First-principles data

Compound, Symmetry, System, Theory, Remark, Result
"wurtzite AlN alloyed with Mg and Hf at 16.7% and 16.7% of the cation sites, respectively", -, "(0001) film, +1% biaxial strain, Al32Mg8Hf8N48 SQS cell, homogeneous polarization switching via the h-BN-like structure", r2SCAN+rVV10, this method missed its lab check; real films switch at far lower fields, intrinsic coercive field from the path's steepest slope (forward) 19.8 MV/cm; intrinsic coercive field from the path's steepest slope (backward) 19.3 MV/cm
CaMgSi2O6 in the amorphous state, -, "reaction Mg-O + HF → Mg-F + H-O of one molecule with one Mg-O bond, at one 1.9 Å bond picked for a low transition state, with the attacked Mg bonded to 4 O, and the leaving O to 1 Si and 1 Mg at an angle of 141° to the bond, before the molecule comes", r2SCAN+rVV10, a learned potential made the glass, Bader charge of the attacked Mg 1.69 e; Bader charge of the leaving O -1.61 e
hexagonal La2O3, P-3m1, "N on O's site, net spin 0 μB at charge +1 and 1 μB at charge 0, in a metastable form at charge +1", HISS + one-dimensional multiphonon theory with HSE06 coupling, "one charge is never the lowest (negative U); a lower electronic state was found; the carrier changes its orbital on the way; the host also self-traps holes; from an extrapolated curve; such values missed their lab check badly, and real capture can be far faster", direct multiphonon capture cross-section at 300 K (hole capture at charge 0) 1.4e-15 cm²
amorphous indium gallium zinc oxide with an atomic ratio of In:Ga:Zn = 2:1:2, -, "O atom (bonded to 1 In, 1 Ga and 1 Zn; 3.42 Å from the defect) at an O vacancy holding one H (charge +1; as H on metal; the missing O was bonded to 1 In and 3 Zn; nearest metals Zn at 1.9 Å, Zn at 2.3 Å, Zn at 2.5 Å, In at 2.8 Å and Zn at 3.8 Å)", HSE06 on r2SCAN geometries, such values missed their lab check; a learned potential made the glass, quadrupole coupling C_Q of ¹⁷O 5.32 MHz
reaction Ni(acac)2* → Ni(CH3C(O)CHC(CH2)O)(acac)* + H* on Ni/Si-terminated NiSi(111) precovered with 5.2 Cl per nm², -, "1.54 nm² cell, acac: acetylacetonate", RPBE//rev-vdW-DF2, "the layer rearranges into a higher form than its reference, and a lower one may exist; the search may have missed a lower arrangement of the layer; any barrier to entering the layer is left out", energy of the transition state relative to the gas-phase reactant 3.13 eV
"gas-phase dissociative electron attachment e⁻ + 1,2,4,5-C6H2F4 → C6HF4⁻ (SMILES Fc1[c]c(F)c(F)cc1F) + H", -, "parent molecule: 1,2,4,5-tetrafluorobenzene", CCSD(T)//ωB97X-D3(BJ), not checked against measurements, thermochemical threshold energy at 0 K 2.05 eV
BiSbTe3, P2/m, "Sr on Sb's site, an ordered alloy, with the pure elements as reservoirs", r2SCAN+rVV10 with HSE06 band edges, an unsure finite-size correction; not checked against measurements, formation energy with Fermi level in mid gap -3.28 eV; most stable charge with Fermi level in mid gap -1 e
layered hexagonal (held flat) AlN with Zn on 8.33% of the cation sites and Ti on 8.33% of the cation sites, -, "clamped to the wurtzite phase's (0001) plane at -2% biaxial strain, one quasi-random Al40Zn4Ti4N48 cell", r2SCAN+rVV10, not checked against measurements, energy relative to the wurtzite film 511.0 meV per formula unit